First-principles data

At the DFT (r2SCAN) level, Mg2Pd8Se (Immm) shows an unscreened Drude ħω_p of 3.56 eV, a minimum unscreened plasma energy over polarizations of 3.45 eV, a localised surface plasmon Q factor (−ε$_{1}$/ε$_{2}$) for 633 nm light of 0.15, an opaque-surface solar absorptance α$_{sol}$ of 40 %, a luminous transmittance of a 10 nm thick film of 25 % and a width of the hyperbolic region of 0.00 eV.
At the r²SCAN+rVV10 level, CsRbTlBi (Imm2) shows an imaginary dielectric function ε$_{2}$ (interband only) at 3 eV of 9.2 and an imaginary dielectric function ε$_{2}$ (interband only) at 5 eV of 3.2.
At the DFT (r2SCAN) level, ErPdIn (P$\bar{6}$2m) shows a K$_{0}$ of 100 GPa.
At the r²SCAN shifted to the HSE06 gap level, Ba2EuRuO6 (C2/m) shows a long-wavelength limit of the optical refractive index n$_{∞}$ of 2.32, an optical permittivity ε$_{opt}$ of 5.37, an index of refraction n for 589 nm light of 2.57, a long-wavelength birefringence of 0.050, a birefringence at 589 nm of 0.141 and a photon energy at which the direct absorption coefficient reaches 1 μm⁻¹ of 2.32 eV.
At the r²SCAN+rVV10 level, Tl$_{3}$CrS$_{3}$ (P2$_{1}$/m) shows a stiffness matrix element C$_{44}$ of 10.3 GPa, a stiffness matrix element C$_{55}$ of 10.7 GPa, a stiffness matrix element C$_{66}$ of 27.9 GPa, a stiffness matrix element C$_{15}$ of 0.8 GPa, a stiffness matrix element C$_{25}$ of 1.4 GPa and a stiffness matrix element C$_{35}$ of 1.0 GPa.
At the DFT (r2SCAN) level, Ag$_{4}$In$_{3}$ (I4/mmm) shows a width of the hyperbolic region of 0.00 eV and a mean imaginary part of the interband dielectric function from 800 to 2500 nm of 52.
According to DFT (r2SCAN), BaMg$_{2}$PtZn (I4mm) has a K$_{0}$ of 46 GPa.
At the r²SCAN shifted to the HSE06 gap level, CaGe(BO$_{3}$)$_{2}$ (R$\bar{3}$) shows an index of refraction at 589 nm for light polarized perpendicular to the c-axis of 1.77 and a refractive index n$_{c}$ at 589 nm of 1.69.
According to r²SCAN shifted to the HSE06 gap, CsRb(BH$_{4}$)$_{2}$ (R$\bar{3}$m) has a long-wavelength limit of the optical refractive index n$_{∞}$ of 1.51, an optical permittivity ε$_{opt}$ of 2.29, an index of refraction n for 589 nm light of 1.53, a long-wavelength birefringence of 0.002, a birefringence at 589 nm of 0.002 and an Abbe number (ν$_{d}$) of 50.
According to r²SCAN+rVV10, PtAsBr (P4$_{2}$/mmc) has a free-carrier plasma frequency of 2.25 eV, an rms electron group velocity at E$_{F}$ of 5.53 ×10⁵ m/s, a product of resistivity and mean free path of 63.7 ×10⁻¹⁶ Ω m², a plasma frequency along the direction where it is lowest of 0.50 eV, a maximum plasma frequency of 3.83 eV and a ρλ along the most favorable axis of 23.0 ×10⁻¹⁶ Ω m².
According to DFT (r2SCAN), Hf$_{2}$TaC$_{2}$ (C2/c) (remark: metallic, and in good metals electrons carry most of the heat) has a bulk-to-shear modulus ratio of 1.48, a speed of sound (longitudinal) of 5.46 km/s, a transverse sound velocity of 3.26 km/s, a Debye velocity of 3.60 km/s, a T$_{D}$ of 442 K and a minimum lattice thermal conductivity of 1.1 W/m·K.
At the DFT (r2SCAN) level, RuRh4 (I4/m) shows a mean atomic volume of 13.7 Å³/atom.